Compound; System; Functional; Lu-I distance (center to ligand) [Å]; I-Lu-I angle [degrees]
gaseous LuI2⁻; singlet, anion of: lutetium diiodide; ωB97X-D3(BJ); 2.813; 180